Simulation summary

DFT (PBE) predicts that Pt5S7Se3 [P3m1] has a density of states within about 0.4 eV of the Fermi level of 0.154 states/eV per atom.
DFT-LDA gives a (11-20)-oriented film of YB2 (approximately 10 Å thick, with Hf on the outermost Y sites) a calculated band gap of 0.00 eV.
r2SCAN meta-GGA gives SiC3O8 [C2] a mean electron mass of 3.26 m_e.
DFT (PBEsol) predicts that ZnNiTe2(10-10) [P-3m1] (14.6 Å thick film) has a work function of 4.81 eV.
DFT (PBEsol) predicts that Ti3Cr2N5 [C2/m] has a shortest distance between two atoms of 2.040 Å.
MACE-MPA-0 (machine-learned potential) gives YNbO4 [P21] a lowest optical phonon at the zone centre (negative if imaginary) of 95.25 cm⁻¹.
DFT (PBEsol) predicts that a C_{i} (q = 0) center in B1 InN (32-atom host supercell, In-rich regime) has a defect formation energy of 3.98 eV.
DFT (PBEsol) gives α-V2O5(0 1 0) (5.8 Å thick film) a mean distance to the nearest neighbour of 1.694 Å, a distance between the film's outermost nuclei of 4.395 Å and a shortest distance between two atoms of 1.586 Å.
r2SCAN meta-GGA predicts that a Mg_{In} center in CaIn2Si2 [P4mm] (doped with 12.5% magnesium) has a lattice constant a of 4.341 Å, a lattice constant c of 7.309 Å, a mean distance from the doped site to its 10 nearest neighbours of 2.996 Å and a change in volume per atom of -1.135 %.
r2SCAN meta-GGA predicts that Ti2WMoSi4 [Pmm2] has a density of states within about 0.4 eV of the Fermi level of 0.406 states/eV per atom.
r2SCAN meta-GGA gives a 2D form of Al4TeSeSO (remark: doubtful) an electron affinity of 4.05 eV.
DFT (PBEsol) gives a P_{Ge} center (site 1 of 2) in Si3CGe2 [P3m1] (1 of 8 replaced) a density of states within about 0.4 eV of the Fermi level of 0.181 states/eV per atom.
DFT (PBE) gives SnGeSi10 [Cm] a volume of 21.7 Å³/atom.
optB88-vdW predicts that WNbSe2Te2 [P3m1] (remark: doubtful: the average over energy may be far from the value at the Fermi level itself, and can even change the other way) has a density of states within about 0.4 eV of the Fermi level of 0.465 states/eV per atom.
DFT-LDA gives MgZnSi2O6 [I222] (remark: doubtful: it includes the strain energy of another functional's geometry) an energy of formation of -2.84 eV/atom.
DFT (PBE) gives HfZrTiN3 [P3m1] (remark: doubtful: it includes the strain energy of another functional's geometry) an energy of formation of -1.70 eV/atom.